Simulation summary

Within r²SCAN + a Boltzmann size-effect model, tetragonal LuOs$_2$Si$_2$ in I4/mmm ((101) surface orientation, in-plane transport direction orthogonal to [010], no grain boundaries, purely diffuse surface scattering) (remark: not checked against measurements; its bulk resistivity comes from a calculation that missed its lab check) is found to have an electrical resistivity as a 5 nm thin film at 295 K of 27.6 μΩ-cm, an electrical resistivity as a 10 nm thin film at 295 K of 22.8 μΩ-cm and an electrical resistivity as a 20 nm thin film at 295 K of 20.3 μΩ-cm.
Within r²SCAN + a Boltzmann size-effect model, hexagonal CaPd$_5$ in P6/mmm (monocrystalline with (11$\bar{2}$0) top facet, current flow along [0001], zero surface specularity) (remark: not checked against measurements; its bulk resistivity comes from a calculation that missed its lab check) is found to have an electrical resistivity as a 5 nm thin film at 295 K of 21.0 μΩ-cm, an electrical resistivity as a 10 nm thin film at 295 K of 18.7 μΩ-cm and an electrical resistivity as a 20 nm thin film at 295 K of 17.4 μΩ-cm.
L21 Cu$_2$HfAl ((110) surface orientation, in-plane transport direction orthogonal to [1$\bar{1}$0], no grain boundaries, purely diffuse surface scattering) was studied in r²SCAN + a Boltzmann size-effect model (remark: not checked against measurements; its bulk resistivity comes from a calculation that missed its lab check), where its electrical resistivity as a 5 nm thin film at 295 K equals 20.1 μΩ-cm, its electrical resistivity as a 10 nm thin film at 295 K equals 16.7 μΩ-cm and its electrical resistivity as a 20 nm thin film at 295 K equals 14.8 μΩ-cm.
Within PBEsol + a Boltzmann size-effect model, NiAs-type PtBi in P6$_3$/mmc (orientation-averaged, single crystal, diffuse surface scattering (p = 0)) (remark: not checked against measurements; its bulk resistivity comes from a calculation that missed its lab check) is found to have an electrical resistivity as a 5 nm thin film at 295 K of 20.7 μΩ-cm, an electrical resistivity as a 10 nm thin film at 295 K of 15.9 μΩ-cm, an electrical resistivity as a 20 nm thin film at 295 K of 13.4 μΩ-cm and an electrical resistivity as a 50 nm thin film at 295 K of 11.9 μΩ-cm.
orthorhombic NbPd$_2$ in Immm (monocrystalline with (101) top facet, current flow along [010], zero surface specularity) was studied in r²SCAN + a Boltzmann size-effect model (remark: not checked against measurements; its bulk resistivity comes from a calculation that missed its lab check), where its electrical resistivity as a 5 nm thin film at 295 K equals 19.4 μΩ-cm, its electrical resistivity as a 10 nm thin film at 295 K equals 15.2 μΩ-cm and its electrical resistivity as a 20 nm thin film at 295 K equals 12.9 μΩ-cm.
Within r²SCAN + a Boltzmann size-effect model, tetragonal YCo$_2$B$_2$ in I4/mmm (orientation-averaged, single crystal, diffuse surface scattering (p = 0)) (remark: not checked against measurements; its bulk resistivity comes from a calculation that missed its lab check) is found to have an electrical resistivity as a 5 nm thin film at 295 K of 27.8 μΩ-cm, an electrical resistivity as a 10 nm thin film at 295 K of 20.4 μΩ-cm, an electrical resistivity as a 20 nm thin film at 295 K of 16.5 μΩ-cm and an electrical resistivity as a 50 nm thin film at 295 K of 14.2 μΩ-cm.
Within RPBE + a Boltzmann size-effect model, ScRu2 in P63/mmc (averaged over orientations, single crystal with fully diffuse surfaces) (remark: not checked against measurements; its bulk resistivity comes from a calculation that missed its lab check) is found to have an electrical resistivity as a 5 nm thin film at 295 K of 82.4 μΩ-cm, an electrical resistivity as a 10 nm thin film at 295 K of 76.0 μΩ-cm, an electrical resistivity as a 20 nm thin film at 295 K of 73.0 μΩ-cm and an electrical resistivity as a 50 nm thin film at 295 K of 71.3 μΩ-cm.
Within r²SCAN + a Boltzmann size-effect model, D022-TiGa$_3$ ((100) surface orientation, in-plane transport direction orthogonal to [010], no grain boundaries, purely diffuse surface scattering) (remark: not checked against measurements; its bulk resistivity comes from a calculation that missed its lab check) is found to have an electrical resistivity as a 5 nm thin film at 295 K of 25.4 μΩ-cm, an electrical resistivity as a 10 nm thin film at 295 K of 19.3 μΩ-cm and an electrical resistivity as a 20 nm thin film at 295 K of 16.0 μΩ-cm.
ScNi2Si2 in I4/mmm ((101) top surface, current in that plane and perpendicular to [010], single crystal with fully diffuse surfaces) was studied in r²SCAN + a Boltzmann size-effect model (remark: not checked against measurements; its bulk resistivity comes from a calculation that missed its lab check), where its electrical resistivity as a 5 nm thin film at 295 K equals 18.6 μΩ-cm, its electrical resistivity as a 10 nm thin film at 295 K equals 15.4 μΩ-cm and its electrical resistivity as a 20 nm thin film at 295 K equals 13.7 μΩ-cm.
orthorhombic Ni$_3$Sn in Pmmn ((010)-oriented top face, current lying in the (010) plane and normal to [100], single-crystalline, specularity p = 0, a axis shorter than b) was studied in r²SCAN + a Boltzmann size-effect model (remark: not checked against measurements; its bulk resistivity comes from a calculation that missed its lab check), where its electrical resistivity as a 5 nm thin film at 295 K equals 19.7 μΩ-cm, its electrical resistivity as a 10 nm thin film at 295 K equals 13.7 μΩ-cm and its electrical resistivity as a 20 nm thin film at 295 K equals 10.5 μΩ-cm.
cubic Pb in Fm$\bar{3}$m (monocrystalline with (001) top facet, current flow along [110], zero surface specularity) was studied in r²SCAN + a Boltzmann size-effect model (remark: the phonons aren't converged; the lattice has imaginary phonons at 295 K in one or more functionals), where its electrical resistivity as a 5 nm thin film at 295 K equals 29.1 μΩ-cm, its electrical resistivity as a 10 nm thin film at 295 K equals 23.3 μΩ-cm and its electrical resistivity as a 20 nm thin film at 295 K equals 20.4 μΩ-cm.
Within r²SCAN + a Boltzmann size-effect model, Mg$_2$Ni$_3$Si Laves phase (orientation-averaged, single crystal, diffuse surface scattering (p = 0)) (remark: not checked against measurements; its bulk resistivity comes from a calculation that missed its lab check) is found to have an electrical resistivity as a 5 nm thin film at 295 K of 41.8 μΩ-cm, an electrical resistivity as a 10 nm thin film at 295 K of 30.3 μΩ-cm, an electrical resistivity as a 20 nm thin film at 295 K of 24.0 μΩ-cm and an electrical resistivity as a 50 nm thin film at 295 K of 20.0 μΩ-cm.
Within RPBE + a Boltzmann size-effect model, L12 Pt$_3$Ag (orientation-averaged, single crystal, diffuse surface scattering (p = 0)) (remark: not checked against measurements; its bulk resistivity comes from a calculation that missed its lab check) is found to have an electrical resistivity as a 5 nm thin film at 295 K of 17.8 μΩ-cm, an electrical resistivity as a 10 nm thin film at 295 K of 14.0 μΩ-cm, an electrical resistivity as a 20 nm thin film at 295 K of 11.9 μΩ-cm and an electrical resistivity as a 50 nm thin film at 295 K of 10.6 μΩ-cm.
hexagonal Ru$_2$B$_3$ in P6$_3$/mmc (monocrystalline with (11$\bar{2}$0) top facet, current flow along [1$\bar{1}$00], zero surface specularity) was studied in r²SCAN + a Boltzmann size-effect model (remark: not checked against measurements; its bulk resistivity comes from a calculation that missed its lab check), where its electrical resistivity as a 5 nm thin film at 295 K equals 24.7 μΩ-cm, its electrical resistivity as a 10 nm thin film at 295 K equals 14.4 μΩ-cm and its electrical resistivity as a 20 nm thin film at 295 K equals 9.13 μΩ-cm.
Within r²SCAN + a Boltzmann size-effect model, CuAu3 in Pm-3m ((111) top surface, current along [10-1], single crystal with fully diffuse surfaces) (remark: not checked against measurements; its bulk resistivity comes from a calculation that missed its lab check) is found to have an electrical resistivity as a 5 nm thin film at 295 K of 13.9 μΩ-cm, an electrical resistivity as a 10 nm thin film at 295 K of 9.67 μΩ-cm and an electrical resistivity as a 20 nm thin film at 295 K of 7.40 μΩ-cm.
Within r²SCAN + a Boltzmann size-effect model, Y2Rh3Ge in R-3m ((10-10) top surface, current in that plane and perpendicular to [-12-10], single crystal with fully diffuse surfaces) (remark: not checked against measurements; its bulk resistivity comes from a calculation that missed its lab check) is found to have an electrical resistivity as a 5 nm thin film at 295 K of 22.2 μΩ-cm, an electrical resistivity as a 10 nm thin film at 295 K of 19.2 μΩ-cm and an electrical resistivity as a 20 nm thin film at 295 K of 17.7 μΩ-cm.